DFT results

Formula  Symmetry  Case  Theory  Remark  Result
ZnGaNO  Pmc21  (010) surface, 11.2 Å film  PBEsol  -  ionization potential 5.9 eV
intermetallic Hf₃Ga₃Al₄Tl₂  F222  -  BEEF-vdW  -  volume 19 Å³ per atom
SrRhPF  P4/nmm  S substituting for P, 1 in 8  vdW-DF3-opt1  doubtful: it includes the strain energy of another functional's geometry  substitution energy -0.1 eV
aluminum tantalum niobium oxide (Al₂TaNbO₈)  Cm  Sn dopant on an Al site (site 1 of 2), 1 out of 8  OFR2  doubtful  net spin moment of the cell 0.333 μB; largest spin moment on one atom 0.109 μB
intermetallic YRh₂Zn₄  P4₂/mnm  -  PET-MAD-S 1.6 (machine-learned potential)  -  energy of formation -0.5 eV per atom
Mg₅STeSe₃  Cm  -  r²SCAN  -  mean electron mass 0.22 electron masses
intermetallic ReAl₁₂  Im3̄  (001) surface plane, film thickness 11.2 Å  HSE06  -  work function 4.0 eV
barium magnesium fluoride (BaMgF₄)  Cmcm  (010) surface plane, film thickness 7.2 Å  LDA  -  electron affinity 2.0 eV
ZnO2  Pa-3  (110) surface, 5.2 Å film  PBEsol  -  surface energy 1.4 J/m²
Zn₆S₅Te  C2  (100) surface plane, film thickness 5.8 Å  LDA  -  computed band gap 1.9 eV
ordered Mg₀.₂₅Zn₀.₇₅Pt  I4/mmm  -  MS-B86bl  -  density of states within about 0.4 eV of the Fermi level 0.229 states/eV per atom
AgAu3In8  P422  -  PET-OMat-S (machine-learned potential)  -  transverse speed of sound in a polycrystal 0.913 km/s; elastic Debye temperature 108.0 K
ordered Ge₀.₄Si₀.₆  I4₁  B dopant on a Si site (next to 1 Ge and 3 Si), 1 out of 24  PET-MAD-S 1.6 (machine-learned potential)  -  substitution energy 0.5 eV
Rh₃GeBi₂  Cmc2₁  (010) surface plane, film thickness 10.1 Å  r²SCAN  -  mean distance to the nearest neighbour 2.519 Å; distance between the film's outermost nuclei 8.932 Å; shortest distance between two atoms 2.381 Å
Ga₄AlPSb₄  R3m  Zn dopant on a Ga site (site 3 of 4), 1 out of 12  HSE06  -  density of states within about 0.4 eV of the Fermi level 0.117 states/eV per atom
lanthanum manganese nitride (La₃Mn₂N₅)  Immm  (100) surface plane, film thickness 5.4 Å  PBEsol  not the ground state; doubtful: the cell's symmetry or starting geometry may have kept it from a lower structure  distance between the film's outermost nuclei 3.665 Å
TiMnTe4  P-3m1  Bi substituting for Ti, 1 in 4  PBEsol+SOC  -  density of states within about 0.4 eV of the Fermi level 0.627 states/eV per atom; net spin moment of the cell 11.73 μB; largest spin moment on one atom 3.231 μB; largest orbital moment on one atom, in size 0.080 μB
intermetallic SrTaIr₂Al  I4̄m2  Si dopant on an Al site, 1 out of 5  rMS-RPBEl  doubtful: it includes the strain energy of another functional's geometry  substitution energy 0.2 eV
Ta5CN4  P-6m2  F substituting for N (site 2 of 2), 1 in 16  HSE06  -  substitution energy 2.2 eV
intermetallic RuInPb  Imma  -  PBEsol+DMFT  -  largest lasting moment of a d shell in the paramagnet 0.144 μB; largest instantaneous moment of a d shell 1.467 μB; mass enhancement of the quasiparticles 1.155
cesium vanadium sulfide (CsVS₃)  -  slab cut parallel to the (100) plane, thickness: approx. 10 Å, indexing: ordered cell, substitution: O for outermost S  HSE06  -  computed band gap 0.3 eV
potassium strontium rhodium hydride (KSrRhH₆)  F4̄3m  Ru dopant on a Rh site, 1 out of 8  r²SCAN  -  net spin moment of the cell 1 μB
tantalum tungsten carbide (Ta₃W₂C₅)  Immm  (010) surface plane, film thickness 8.8 Å  BEEF-vdW  doubtful: it includes the strain energy of another functional's geometry  surface energy 1.4 J/m²
intermetallic CoPtCu₄  P3̄m1  (101̄0) surface plane, film thickness 6.7 Å  PET-OMat-S (machine-learned potential)  -  surface energy 1.7 J/m²